r2SCAN+rVV10//rev-vdW-DF2 run on *BH₃ → *BH₂ + *H on Mo(110) predosed with oxygen to 10.7 atoms nm⁻², in-plane cell area 1.12 nm² (remark: the same calculation in rev-vdW-DF2 missed its lab check on clean surfaces' barriers; the layer has a lower arrangement that the search missed; the layer rearranges into a higher form than its reference, and a lower one may exist) finished: difference in gas-referenced transition-state energy between the covered and clean surfaces (covered − clean) = 0.56 eV
optB88-vdW//rev-vdW-DF2 run on reaction Ru(acac)3* + O* → Ru(CH3C(O)CHC(CH2)O)(acac)2* + OH* on Ru(10-15) precovered with 5.9 O per nm², 1.69 nm² cell, acac: acetylacetonate (remark: the same calculation in rev-vdW-DF2 missed its lab check on clean surfaces' barriers; the layer rearranges into a higher form than its reference, and a lower one may exist; the search may have missed a lower arrangement of the layer; the clean surface's cell may differ in width) finished: difference in gas-referenced transition-state energy between the covered and clean surfaces (covered − clean) = 2.70 eV
optB88-vdW//rev-vdW-DF2 run on reaction Rh(acac)(cod)* → Rh(cod)* + acac* on Rh(211) precovered with 1.1 acac per nm², 1.78 nm² cell, acac: acetylacetonate, cod: 1,5-cyclooctadiene (remark: the same calculation in rev-vdW-DF2 missed its lab check on clean surfaces' barriers; the barrier may be far too high, as the path may not begin at the reactant's lowest pose; the clean surface was searched harder than the layer) finished: difference in gas-referenced transition-state energy between the covered and clean surfaces (covered − clean) = 1.18 eV
rev-vdW-DF2 run on surface step TiI₄* + Al* → TiI₃* + AlI* on the Al-terminated Al₃Ti(110) surface carrying 17.1 preadsorbed Al per nm², in-plane cell area 1.4 nm² (remark: this method missed its lab check on clean surfaces' barriers; the surface itself rearranges; only an estimate, as no saddle converged) finished: difference in gas-referenced transition-state energy between the covered and clean surfaces (covered − clean) = 0.64 eV
optB88-vdW//rev-vdW-DF2 run on reaction Mo(CH3NCH2)(N(CH3)2)* → Mo(N(CH3)2)* + CH3NCH2* on Si-terminated Mo3Si(110) precovered with 14.8 Si per nm², in-plane cell area 1.35 nm² (remark: the same calculation in rev-vdW-DF2 missed its lab check on clean surfaces' barriers; the layer has a lower arrangement that the search missed; the saddle has no imaginary mode on a rigid slab) finished: difference in gas-referenced transition-state energy between the covered and clean surfaces (covered − clean) = -0.14 eV
rev-vdW-DF2 run on reaction MoH2Cp2* → MoH2(cyclo[CCHCHCHCH])(Cp)* + H* on Si-terminated tetragonal MoSi2(112) precovered with 4.8 CH3 per nm², in-plane cell area 1.65 nm² (remark: this method missed its lab check on clean surfaces' barriers; it binds differently on the clean surface) finished: difference in gas-referenced transition-state energy between the covered and clean surfaces (covered − clean) = 1.16 eV
RPBE//rev-vdW-DF2 run on surface step SiH₄* → SiH₃* + H* on the Si-terminated (011) facet of MnP-structured RhSi (axis convention b < a < c) at 12.6 Si/nm² precoverage, in-plane cell area 1.58 nm² (remark: the search may have missed a lower arrangement of the layer; it binds differently on the clean surface) finished: difference in gas-referenced transition-state energy between the covered and clean surfaces (covered − clean) = 0.40 eV
optB88-vdW//rev-vdW-DF2 run on reaction Sc(MeCp)3* → Sc(cyclo[C(CH2)CHCHCHCH])(MeCp)2* + H* on Al/Sc-terminated Al3Sc(111) precovered with 6.9 H per nm², in-plane cell area 2.03 nm² (remark: the same calculation in rev-vdW-DF2 missed its lab check on clean surfaces' barriers; the barrier may be too high, as the path starts above the reactants' lowest state; the search may have missed a lower arrangement of the layer) finished: difference in gas-referenced transition-state energy between the covered and clean surfaces (covered − clean) = 0.52 eV
r2SCAN+rVV10//rev-vdW-DF2 run on reaction Ru(acac)2(CO)2* → Ru(CH3C(O)CC(CH3)O)(acac)(CO)2* + H* on Al-terminated RuAl(100) precovered with 4.3 C2H5 per nm², 1.61 nm² cell, acac: acetylacetonate (remark: the same calculation in rev-vdW-DF2 missed its lab check on clean surfaces' barriers; it binds differently on the clean surface) finished: difference in gas-referenced transition-state energy between the covered and clean surfaces (covered − clean) = 1.75 eV
RPBE//rev-vdW-DF2 run on the reaction WOF* → WF* + O* on Si-terminated tetragonal WSi2(112) precovered with 9.6 F per nm², 1.24 nm² cell (remark: the barrier may be too high, as the path starts above the reactants' lowest state; the surface itself rearranges; may include a further rebuilding of the surface) finished: difference in gas-referenced transition-state energy between the covered and clean surfaces (covered − clean) = 1.28 eV
RPBE//rev-vdW-DF2 run on CH₃CH(CH₃)OH* → CH₃C(CH₃)OH* + H* on Ir(111) at a MeCp precoverage of 1.9 nm⁻², in-plane cell area 1.61 nm² (remark: it binds differently on the clean surface; the clean surface's cell may differ in width) finished: difference in gas-referenced transition-state energy between the covered and clean surfaces (covered − clean) = 0.41 eV
rev-vdW-DF2 run on the reaction Co(acac)2* → Co(CH3C(O)CHC(CH2)O)(acac)* + H* on Co/Si-terminated CoSi(100) precovered with 5.1 CH3 per nm², 1.56 nm² cell, acac: acetylacetonate (remark: this method missed its lab check on clean surfaces' barriers; it binds differently on the clean surface) finished: difference in gas-referenced transition-state energy between the covered and clean surfaces (covered − clean) = 2.52 eV
optB88-vdW//rev-vdW-DF2 run on surface reaction SiH₃Cl* → SiH₂Cl* + H* over Si-terminated CoSi₂(111) with a preadsorbed ethylcyclopentadienyl density of 3.4 per nm², in-plane cell area 1.49 nm² (remark: the same calculation in rev-vdW-DF2 missed its lab check on clean surfaces' barriers; the layer has a lower arrangement that the search missed; the clean surface's cell may differ in width; DFT didn't follow the whole path; the clean surface's value is doubtful; it binds differently on the clean surface) finished: difference in gas-referenced transition-state energy between the covered and clean surfaces (covered − clean) = 1.00 eV
optB88-vdW//rev-vdW-DF2 run on reaction H2* + Cl* → HCl* + H* on Si-terminated TaSi2(10-12) precovered with 9.2 Cl per nm², in-plane cell area 1.53 nm² (remark: the same calculation in rev-vdW-DF2 missed its lab check on clean surfaces' barriers; the layer has a lower arrangement that the search missed; the surface itself rearranges; may include a further rebuilding of the surface; the layer is metastable) finished: difference in gas-referenced transition-state energy between the covered and clean surfaces (covered − clean) = 1.31 eV
rev-vdW-DF2 run on reaction Ni(CH2CHCH2)(Cp)* → Ni(CH2CCH2)(Cp)* + H* on Ni-terminated δ-Ni2Si(100) (axes b < a < c) precovered with 7.6 H per nm², in-plane cell area 1.05 nm² (remark: this method missed its lab check on clean surfaces' barriers; the surface itself rearranges; the layer rearranges into a higher form than its reference, and a lower one may exist; only an estimate, as no saddle converged; it binds differently on the clean surface) finished: difference in gas-referenced transition-state energy between the covered and clean surfaces (covered − clean) = 0.82 eV
RPBE//rev-vdW-DF2 run on reaction Cu(P(CH3)3)(Cp)* → Cu(P(CH3)3)* + (Cp)* on Al-terminated θ-CuAl2(001) precovered with 6.6 CH3 per nm², in-plane cell area 1.83 nm² (remark: the saddle has no imaginary mode on a rigid slab; the surface itself rearranges; the layer rearranges into a higher form than its reference, and a lower one may exist; it binds differently on the clean surface) finished: difference in gas-referenced transition-state energy between the covered and clean surfaces (covered − clean) = 3.12 eV
optB88-vdW//rev-vdW-DF2 run on reaction Ni(CH2CHCH2)(Cp)* → Ni(CH2CHCH)(Cp)* + H* on Si-terminated NiSi2(111) precovered with 5.2 I per nm², in-plane cell area 1.15 nm² (remark: the same calculation in rev-vdW-DF2 missed its lab check on clean surfaces' barriers; the barrier may be too high, as the path starts above the reactants' lowest state; the barrier may be too low, as DFT didn't follow the whole path; it binds differently on the clean surface) finished: difference in gas-referenced transition-state energy between the covered and clean surfaces (covered − clean) = 0.23 eV
optB88-vdW//rev-vdW-DF2 run on reaction SiH₃CH₃* → CH₃* + SiH₃* on Ru/Si-terminated CsCl-type RuSi(110) precovered with 14.4 Si per nm², in-plane cell area 0.97 nm² (remark: the same calculation in rev-vdW-DF2 missed its lab check on clean surfaces' barriers; it binds differently on the clean surface) finished: difference in gas-referenced transition-state energy between the covered and clean surfaces (covered − clean) = 1.82 eV
RPBE//rev-vdW-DF2 run on elementary step Al(CH₃)₂Cl* → Al(CH₃)₂* + Cl* on RhAl(110) (Al/Rh termination, F precoverage 11.9 nm⁻²), in-plane cell area 1.01 nm² (remark: the layer has a lower arrangement that the search missed; the surface itself rearranges; may include a further rebuilding of the surface; it binds differently on the clean surface; the top lies below the separated reactants or products) finished: difference in gas-referenced transition-state energy between the covered and clean surfaces (covered − clean) = 0.14 eV